Task: estimate the r2SCAN result for Co2 Cu1 V1 in Fm-3m.
Answer: unscreened plasma energy of free electrons 3.45 eV, lowest plasmon 6.83 eV, sunlight absorbed by an opaque piece 38 %, daylight through a 10 nm film 9 % and mean interband ε2 from 800 to 2500 nm 37

Q: What does r2SCAN give for Mn1 Ti3 in P4/mmm?
A: The unscreened plasma energy of free electrons is 3.48 eV, the least unscreened plasma energy over polarisations is 2.60 eV, the lowest plasmon is 9.63 eV, the sunlight absorbed by an opaque piece is 42 %, the daylight through a 10 nm film is 17 % and the width of hyperbolic range is 0.00 eV.

Q: What does r2SCAN give for BaAu5 in R32?
A: The unscreened plasma energy of free electrons is 4.11 eV, the least unscreened plasma energy over polarisations is 3.77 eV, the plasmonic quality −ε1/ε2 at 633 nm is 0.67, the sunlight absorbed by an opaque piece is 41 %, the daylight through a 10 nm film is 41 % and the width of hyperbolic range is 0.00 eV.

Task: estimate the r2SCAN result for Ta3WCr8 in P3m1.
Answer: unscreened plasma energy of free electrons 2.94 eV, lowest plasmon 22.32 eV, sunlight absorbed by an opaque piece 39 %, daylight through a 10 nm film 10 %, width of hyperbolic range 0.00 eV and mean interband ε2 from 800 to 2500 nm 49

Q: What does r2SCAN give for Ba1 Pt1 in P63/mmc?
A: The unscreened plasma energy of free electrons is 2.41 eV, the least unscreened plasma energy over polarisations is 2.23 eV, the lowest plasmon is 7.66 eV, the sunlight absorbed by an opaque piece is 59 %, the daylight through a 10 nm film is 54 % and the width of hyperbolic range is 0.18 eV.

Q: What does r2SCAN give for HfPd2Pt in Cmcm?
A: The unscreened plasma energy of free electrons is 3.34 eV, the least unscreened plasma energy over polarisations is 2.76 eV, the lowest plasmon is 23.55 eV, the sunlight absorbed by an opaque piece is 46 %, the daylight through a 10 nm film is 15 % and the width of hyperbolic range is 0.00 eV.

Q: What does r2SCAN give for La6MgRu2 in C2/m?
A: The unscreened plasma energy of free electrons is 2.25 eV, the least unscreened plasma energy over polarisations is 1.92 eV, the lowest plasmon is 12.01 eV, the sunlight absorbed by an opaque piece is 41 %, the daylight through a 10 nm film is 21 % and the width of hyperbolic range is 0.00 eV.

Q: What does r2SCAN give for Fe2 Zn3 in I4/mmm?
A: The unscreened plasma energy of free electrons is 6.46 eV, the lowest plasmon is 14.85 eV, the plasmonic quality −ε1/ε2 at 633 nm is 0.43, the sunlight absorbed by an opaque piece is 34 %, the daylight through a 10 nm film is 30 % and the width of hyperbolic range is 0.00 eV.

Q: What does r2SCAN give for Cu5 Ga3 Y2 in Ibam?
A: The unscreened plasma energy of free electrons is 4.43 eV, the least unscreened plasma energy over polarisations is 4.18 eV, the lowest plasmon is 13.58 eV, the plasmonic quality −ε1/ε2 at 633 nm is 1.6, the sunlight absorbed by an opaque piece is 28 % and the daylight through a 10 nm film is 49 %.

Q: What does r2SCAN give for B1 La1 Rh3 Sn1 in Cmcm?
A: The unscreened plasma energy of free electrons is 2.44 eV, the least unscreened plasma energy over polarisations is 1.96 eV, the lowest plasmon is 8.24 eV, the sunlight absorbed by an opaque piece is 48 %, the daylight through a 10 nm film is 26 % and the width of hyperbolic range is 0.00 eV.

Q: What does r2SCAN give for Cu2 In1 La2 Pd5 in P4/mbm?
A: The unscreened plasma energy of free electrons is 2.90 eV, the least unscreened plasma energy over polarisations is 2.68 eV, the lowest plasmon is 9.31 eV, the plasmonic quality −ε1/ε2 at 633 nm is 0.03, the sunlight absorbed by an opaque piece is 44 % and the daylight through a 10 nm film is 23 %.

Task: estimate the r2SCAN result for Au1 Ta5 W4 in P4/mmm.
Answer: unscreened plasma energy of free electrons 4.43 eV, least unscreened plasma energy over polarisations 3.51 eV, lowest plasmon 23.31 eV, plasmonic quality −ε1/ε2 at 633 nm 0.13, sunlight absorbed by an opaque piece 38 % and daylight through a 10 nm film 23 %

Task: estimate the r2SCAN result for La2 Pd1 Zn7 in P-4m2.
Answer: unscreened plasma energy of free electrons 4.33 eV, least unscreened plasma energy over polarisations 3.60 eV, lowest plasmon 12.28 eV, plasmonic quality −ε1/ε2 at 633 nm 0.63, sunlight absorbed by an opaque piece 32 % and daylight through a 10 nm film 30 %

Q: What does r2SCAN give for Hf3NbGa2 in Cmmm?
A: The unscreened plasma energy of free electrons is 3.43 eV, the least unscreened plasma energy over polarisations is 2.90 eV, the lowest plasmon is 17.30 eV, the sunlight absorbed by an opaque piece is 44 %, the daylight through a 10 nm film is 21 % and the width of hyperbolic range is 0.00 eV.

Task: estimate the r2SCAN result for YScGe2 in Pmc21.
Answer: unscreened plasma energy of free electrons 3.61 eV, least unscreened plasma energy over polarisations 2.08 eV, lowest plasmon 15.39 eV, sunlight absorbed by an opaque piece 51 %, daylight through a 10 nm film 27 % and width of hyperbolic range 0.27 eV

Task: estimate the r2SCAN result for Ga1 La2 Ni3 in Fmmm.
Answer: unscreened plasma energy of free electrons 3.07 eV, lowest plasmon 12.61 eV, plasmonic quality −ε1/ε2 at 633 nm 0.32, sunlight absorbed by an opaque piece 37 %, daylight through a 10 nm film 23 % and width of hyperbolic range 0.00 eV

Task: estimate the r2SCAN result for In2 Mg1 Rh3 in P4/mmm.
Answer: unscreened plasma energy of free electrons 4.58 eV, least unscreened plasma energy over polarisations 4.20 eV, lowest plasmon 13.39 eV, plasmonic quality −ε1/ε2 at 633 nm 0.08, sunlight absorbed by an opaque piece 44 % and daylight through a 10 nm film 27 %

Q: What does r2SCAN give for Y2Cu3AgAl4 in P-4m2?
A: The unscreened plasma energy of free electrons is 5.75 eV, the least unscreened plasma energy over polarisations is 5.16 eV, the lowest plasmon is 13.64 eV, the plasmonic quality −ε1/ε2 at 633 nm is 1.0, the sunlight absorbed by an opaque piece is 35 % and the daylight through a 10 nm film is 47 %.

Task: estimate the r2SCAN result for Ga3 Nb12 Si1 in Pmmm.
Answer: unscreened plasma energy of free electrons 3.56 eV, lowest plasmon 19.55 eV, sunlight absorbed by an opaque piece 37 %, daylight through a 10 nm film 18 %, width of hyperbolic range 0.00 eV and mean interband ε2 from 800 to 2500 nm 47

Task: estimate the r2SCAN result for CaPd8Al4 in I4/mmm.
Answer: unscreened plasma energy of free electrons 4.52 eV, least unscreened plasma energy over polarisations 4.43 eV, plasmonic quality −ε1/ε2 at 633 nm 0.56, sunlight absorbed by an opaque piece 35 %, daylight through a 10 nm film 31 % and width of hyperbolic range 0.00 eV

Q: What does r2SCAN give for Mg1 Pd9 Ti2 in P4/mmm?
A: The unscreened plasma energy of free electrons is 3.55 eV, the least unscreened plasma energy over polarisations is 2.64 eV, the lowest plasmon is 8.72 eV, the plasmonic quality −ε1/ε2 at 633 nm is 0.14, the sunlight absorbed by an opaque piece is 38 % and the daylight through a 10 nm film is 14 %.

Q: What does r2SCAN+rVV10 give for P1 Rb1 Se3 Te1 in C2/m?
A: The unscreened plasma energy of free electrons is 2.52 eV, the least unscreened plasma energy over polarisations is 0.60 eV, the lowest plasmon is 14.67 eV, the sunlight absorbed by an opaque piece is 68 %, the daylight through a 10 nm film is 65 % and the width of hyperbolic range is 1.13 eV.

Q: What does r2SCAN give for Ga6 La1 Pd4 in P-6m2?
A: The unscreened plasma energy of free electrons is 4.97 eV, the least unscreened plasma energy over polarisations is 4.18 eV, the lowest plasmon is 13.04 eV, the plasmonic quality −ε1/ε2 at 633 nm is 0.70, the sunlight absorbed by an opaque piece is 31 % and the daylight through a 10 nm film is 30 %.

Task: estimate the r2SCAN result for Co2Ni7 in P-31m.
Answer: unscreened plasma energy of free electrons 6.44 eV, least unscreened plasma energy over polarisations 6.10 eV, plasmonic quality −ε1/ε2 at 633 nm 0.52, sunlight absorbed by an opaque piece 27 %, daylight through a 10 nm film 18 % and mean interband ε2 from 800 to 2500 nm 40